DFT results

PBEsol gives the band of the Si-O stretch of OH bonded to Si (mixed with the bend of OH bonded to Si; motion of the slab's own bonds; the higher in wavenumber of 2 such; 6 modes per cell) at the reacting site before the step O-HfCl3* + Me2NNH2 → O-HfCl2(NHNMe2)* + HCl (earlier: HfCl4 binds at O-H and loses Cl as HCl) on OH-terminated α-cristobalite SiO2(101) with 4.9 single Si-OH groups per nm² (slab model with a cell area of 1.6 nm²) (remark: not checked against measurements) an infrared band strength per cell for out-of-plane polarisation of 270 km/mol. rev-vdW-DF2 predicts that the band of the skeletal bend at Si bonded to two C, N and O (mixed with the skeletal bend at N bonded to two C and Si; In-O stretch of OH bonded to Ga and In; one mode per cell) at the reacting site before the step O-H* + O-SiMe2(NMe2)* → (O)2SiMe2* + HNMe2 (earlier: SiMe2(NMe2)2 binds at O-H and loses NMe2 as HNMe2) on InGaZnO4 (amorphous, surface OH: 6.9 nm⁻²) (slab model with a cell area of 1.2 nm²) (remark: not checked against measurements; one small patch, and a learned potential made the glass; less sure, as it couples to atoms that were held) has an infrared band strength per cell for out-of-plane polarisation of 7.5 km/mol. rev-vdW-DF2 gives the band of the O-C stretch of CH3 bonded to O (one mode per cell) at the reacting site before the step OMe* + H* → MeOH (earlier: MeOH dissociates at a bond to H) on clean Mo(110) surface (slab model with a cell area of 1.1 nm²) (remark: not checked against measurements) an infrared band strength per cell for out-of-plane polarisation of 46 km/mol. PBEsol gives the band of the bend of OH bonded to two Hf (the 3rd highest in wavenumber of 7 such; 2 modes per cell) at the reacting site before the step O-H* + O-Hf(OH)3* → (O)2Hf(OH)2* + H2O (earlier: HfCl4 binds at O-H and loses Cl as HCl, then H2O replaces the grafted group's Cl with OH, releasing HCl (three times)) on hydroxylated (-111) face of monoclinic-phase HfO2 with singly coordinated OH at 2.3 nm⁻² and bridging OH at 2.3 nm⁻² (slab model with a cell area of 1.3 nm²) (remark: not checked against measurements) an infrared band strength per cell for out-of-plane polarisation of 73 km/mol. r2SCAN+rVV10 predicts that the band of the symmetric Si-H stretch of SiH3 bonded to Si (one mode per cell) at the reacting site after the step Si2H6(g) → SiH3* + SiH3* (at neighbouring atoms of two dimers in one row (bare Si and bare Ge)) on Si(001)-2×1 with adsorbed H on all spectator sites (slab model with a cell area of 2.4 nm²) (remark: not checked against measurements; the product may have lower forms) has an infrared band strength per cell for out-of-plane polarisation of 11 km/mol. r2SCAN+rVV10 predicts that the band of the antisymmetric C-H stretch of CH3 bonded to C (7 modes per cell) at the reacting site after the step Hf(NEtMe)4 → Hf(NEtMe)3* + NEtMe* on adsorbate-free Ge(100) with tilted dimers in a p(2×2) arrangement (slab model with a cell area of 1.3 nm²) (remark: not checked against measurements; the product may have lower forms) has an infrared band strength per cell for out-of-plane polarisation of 29 km/mol. rev-vdW-DF2 predicts that the band of the in-plane vibration of H bonded to three Ru (the lower in wavenumber of 2 such; one mode per cell) at the reacting site after the step aniline → NHPh* + H* (aniline dissociates at a bond to H) on clean Ru(0001) surface (slab model with a cell area of 1.0 nm²) (remark: not checked against measurements; the product may have lower forms) has an infrared band strength per cell for out-of-plane polarisation of 0.8 km/mol. r2SCAN+rVV10 predicts that the band of the umbrella of CH3 bonded to Si (2 modes per cell) at the reacting site after the step SiMe3* → SiMe2* + Me* (earlier: SiMe3(NMe2) dissociates at its bond to NMe2) on clean Al(111) surface (slab model with a cell area of 1.1 nm²) (remark: not checked against measurements; the product may have lower forms) has an infrared band strength per cell for out-of-plane polarisation of 1.5 km/mol.